Computed values

Q: What does PET-OMat-S (machine-learned potential) give for a neutral Te antisite on the Mo site in WMoTe4 (tungsten molybdenum telluride) (space group P-6m2) (24-atom cell, from the pure elements) (remark: doubtful: it includes the strain energy of another functional's geometry)?
A: The formation energy is 3.43 eV.

Q: What does PBEsol give for a neutral S antisite on the Ta site in a sheet of TaS2 (tantalum disulphide) (36-atom cell, S-rich)?
A: The formation energy is 0.94 eV.

Q: What does RPBE give for a neutral La vacancy in LaYO3 (space group P21/m) (30-atom cell, from the pure elements) (remark: doubtful: it includes the strain energy of another functional's geometry)?
A: The formation energy is 11.22 eV.

Q: What does PBE give for a neutral interstitial H atom in Ge (germanium) (space group P-3m1) (under -2% of biaxial strain in the (0001) plane, 36-atom cell, from the pure elements) (remark: doubtful)?
A: The formation energy is 1.38 eV.

Task: estimate the MACE-MPA-0+D3(BJ) (machine-learned potential) result for a neutral Hg vacancy in Hg2SiO4 (space group Fddd) (28-atom cell, from the pure elements).
Answer: formation energy 2.98 eV

Q: What does MACE-MPA-0 (machine-learned potential) give for a neutral Au vacancy in intermetallic AuSn4 (space group C2/c) (30-atom cell, Au-rich)?
A: The formation energy is 0.92 eV.

Task: estimate the PBEsol result for a neutral interstitial H atom in M'-yttrium orthotantalate (24-atom cell, from the pure elements).
Answer: formation energy 2.11 eV

Task: estimate the PBEsol+D3(BJ) result for a neutral Sb vacancy (site 3 of 3) in Ga2Al2AsSb3 (space group Pm) (32-atom cell, from the pure elements) (remark: doubtful: it includes the strain energy of another functional's geometry).
Answer: formation energy 2.83 eV

Task: estimate the PET-OMAD-S (machine-learned potential) result for a neutral Si vacancy in C11b niobium disilicide (space group I4/mmm) (27-atom cell, Si-rich).
Answer: formation energy 2.72 eV

Task: estimate the PBE result for a neutral Nb vacancy in TaNbAl6 (space group Cmmm) (under -0.75% of biaxial strain in the (010) plane ({001} on the underlying tetragonal axes), 32-atom cell, from the pure elements) (remark: doubtful: it includes the strain energy of another functional's geometry).
Answer: formation energy 2.34 eV

Q: What does r2SCAN give for a neutral Mg antisite on the Zn site in MgZnO2 (magnesium zinc oxide) (space group R3m) (28-atom cell, from the pure elements)?
A: The formation energy is -2.39 eV.

Q: What does PBE give for a neutral Ti antisite on the Nb site in TiNbCN (space group P4/mmm) (32-atom cell, from the pure elements)?
A: The formation energy is -0.96 eV.